DFT (PBEsol) predicts that Ca2ZrTaO6 in Fm-3m has a density of states within about 0.2 eV of the Fermi level of 0.198 states/eV per atom.
r2SCAN meta-GGA gives MgCuZn2Se4 in I-42m (-2% uniaxial strain along [100]) (remark: doubtful: the average over energy may be far from the value at the Fermi level itself, and can even change the other way) a density of states within about 0.2 eV of the Fermi level of 0.630 states/eV per atom.
WC predicts that NbNi2 in I4/mmm, No. 139 has a density of states within about 0.2 eV of the Fermi level of 0.589 states/eV per atom and a mean Fermi velocity of 3.424 10⁵ m/s.
DFT-LDA gives Ti4SnC2Se in P-6m2, No. 187 a density of states within about 0.2 eV of the Fermi level of 0.459 states/eV per atom.
TM gives MoAg in Pmma, No. 51 (in the MoPt lattice) a density of states within about 0.2 eV of the Fermi level of 0.711 states/eV per atom and a mean Fermi velocity of 4.441 10⁵ m/s.
DFT (PBEsol) predicts that PtPd2Zn6 in C2/m (-2.25% biaxial strain in the (001) plane) has a density of states within about 0.2 eV of the Fermi level of 0.265 states/eV per atom, an energy relative to the unstrained cell of 4.717 meV/atom and a mean in-plane stress, positive in tension of -2.592 GPa.
r2SCAN meta-GGA predicts that Co2NiAg3 in P3m1, No. 156 ((0001)-plane biaxial strain: -1%) has a density of states within about 0.2 eV of the Fermi level of 0.749 states/eV per atom, a spin polarisation near the Fermi level of -63.98 % and a largest spin moment on one atom of 2.014 μB.
r²SCAN+SOC predicts that InPd6Te in P4/mmm (+2% uniaxial strain along [110], other dimensions held) has a density of states within about 0.2 eV of the Fermi level of 0.464 states/eV per atom, an energy relative to the unstrained cell of 4.122 meV/atom and a uniaxial stress, positive in tension of 3.884 GPa.
v2-sregTM gives ScGe2 (scandium digermanide) in Cmcm, No. 63 ([100], [001] shear strain component = +3.38%) a density of states within about 0.2 eV of the Fermi level of 0.397 states/eV per atom.
SG4 gives Pd2S3 in R-3m, No. 166 a density of states within about 0.2 eV of the Fermi level of 0.314 states/eV per atom.
MS-B86bl predicts that LaAgIn5 in P4/mmm, No. 123 has a density of states within about 0.2 eV of the Fermi level of 0.430 states/eV per atom.
DFT (PBEsol) predicts that Ti3Au5 in P4/mmm, No. 123 has a density of states within about 0.2 eV of the Fermi level of 0.926 states/eV per atom, a largest spin moment on one atom of 0.001 μB and a spin polarisation near the Fermi level of 11.15 %.
DFT (PBEsol) predicts that Sn2Cd3STe4 in C2/m, No. 12 has a density of states within about 0.2 eV of the Fermi level of 0.209 states/eV per atom.
DFT (PBEsol) gives MnRhNiZn in Pmmm, No. 47 a density of states within about 0.2 eV of the Fermi level of 0.472 states/eV per atom, a spin polarisation near the Fermi level of 45.33 %, a largest spin moment on one atom of 3.411 μB, a magnetocrystalline anisotropy (positive for an easy axis) of -0.029 meV/atom, a magnetocrystalline anisotropy per volume (positive for an easy axis) of -0.378 MJ/m³ and an orbital moment of the most magnetic element of 0.015 μB.
r2SCAN meta-GGA predicts that RuPd2Pt6 in Immm (remark: doubtful: the run may have ended in a false, metastable or unconverged electronic or spin state) has a density of states within about 0.2 eV of the Fermi level of 1.858 states/eV per atom and a largest spin moment on one atom of 0.000 μB.
r2SCAN meta-GGA predicts that VNi in P4/mmm, No. 123 (uniaxial [001] strain of -1%) has a density of states within about 0.2 eV of the Fermi level of 0.910 states/eV per atom, a mean Fermi velocity of 3.759 10⁵ m/s, an energy relative to the unstrained cell of 1.133 meV/atom and a uniaxial stress, positive in tension of -2.746 GPa.
DFT (PBEsol) gives EuAuBi in P63/mmc, No. 194 (in the EuCuBi lattice) (remark: doubtful: the average over energy may be far from the value at the Fermi level itself, and can even change the other way) a density of states within about 0.2 eV of the Fermi level of 1.149 states/eV per atom and a spin polarisation near the Fermi level of 95.92 %.
vdW-DF-C09 predicts that MnAu4Mg3 in I4/mmm, No. 139 ((001)-plane biaxial strain: +2.25%) has a density of states within about 0.2 eV of the Fermi level of 0.352 states/eV per atom, a spin polarisation near the Fermi level of -18.20 % and a largest spin moment on one atom of 3.858 μB.
DFT-LDA gives TiMo3 in Fm-3m a density of states within about 0.2 eV of the Fermi level of 0.810 states/eV per atom and a mean Fermi velocity of 5.659 10⁵ m/s.
DFT-LDA gives ordered CdS0.4Se0.6 in I4/mmm, No. 139 a density of states within about 0.2 eV of the Fermi level of 0.266 states/eV per atom.
r2SCAN meta-GGA gives Pt3TeSe3S2 in Cm, No. 8 a density of states within about 0.2 eV of the Fermi level of 0.158 states/eV per atom.
rSCAN gives ScP (scandium phosphide) in P-6m2, No. 187 a density of states within about 0.2 eV of the Fermi level of 0.104 states/eV per atom.
SCAN gives ordered Hf0.2Ti0.8N in I4/mmm, No. 139 a density of states within about 0.2 eV of the Fermi level of 0.410 states/eV per atom.
r2SCAN meta-GGA gives Li8Sn in I4/mmm, No. 139 a density of states within about 0.2 eV of the Fermi level of 0.325 states/eV per atom, an elastic constant C11 of 40.01 GPa, an elastic constant C12 of 2.48 GPa, an elastic constant C13 of 7.11 GPa, an elastic constant C33 of 52.14 GPa and an elastic constant C44 of 12.19 GPa.